Computed values

Within r2SCAN, an O atom (bonded to 1 In, 1 Ga and 1 Zn; 2.82 Å from the defect) at an O vacancy (charge 0; the missing O was bonded to 2 In and 1 Zn; nearest metals In at 1.6 Å, In at 1.9 Å, Zn at 3.4 Å, Zn at 3.4 Å and Zn at 3.5 Å) in a-InGaZnO4 (low density, 5.53 g/cc) (remark: such values missed their lab check; a learned potential made the glass) is found to have a quadrupole coupling C_Q of ¹⁷O of 5.21 MHz and a field-gradient asymmetry η of 0.46.

Within HSE06 on r²SCAN geometries, an O atom (bonded to 4 In; 3.54 Å from the defect) at an O vacancy holding one H (charge -1; as H on metal; the missing O was bonded to 1 In and 2 Ga; nearest metals Ga at 1.8 Å, In at 2.1 Å, Ga at 2.7 Å, In at 3.2 Å and Zn at 3.3 Å) in amorphous In-Ga-Zn oxide (In:Ga:Zn = 2:1:1) (remark: such values missed their lab check; a learned potential made the glass; it may ionize in a larger cell; metals trap two of the electrons, and in HSE06 such forms are almost never as stable as charge +1; includes a lasting rearrangement of the glass) is found to have a quadrupole coupling C_Q of ¹⁷O of -2.61 MHz.

An O atom (bonded to 2 In and 1 Ga; 3.55 Å from the defect) at interstitial H (charge +1; as a hydroxyl; nearest metals In at 2.4 Å, Ga at 2.5 Å, In at 2.6 Å, Ga at 3.0 Å and Ga at 3.4 Å) in amorphous In-Ga mixed oxide with a molar In-to-Ga ratio of 1:5 was studied in HSE06 on r²SCAN geometries (remark: such values missed their lab check; a learned potential made the glass), where its quadrupole coupling C_Q of ¹⁷O equals 5.65 MHz.

Within HSE06 on r²SCAN geometries, an O atom (bonded to 2 In and 2 Ga; to 2 In and 1 Ga without the defect; 3.41 Å from the defect) at interstitial H (charge -1; as a hydroxyl; nearest metals In at 2.4 Å, In at 2.5 Å, Ga at 2.8 Å, In at 2.9 Å and In at 3.0 Å) in amorphous In-Ga oxide (In:Ga = 1:1) (remark: such values missed their lab check; a learned potential made the glass; it may ionize in a larger cell; metals trap two of the electrons, and in HSE06 such forms are almost never as stable as charge +1; includes a lasting rearrangement of the glass) is found to have a quadrupole coupling C_Q of ¹⁷O of 1.82 MHz.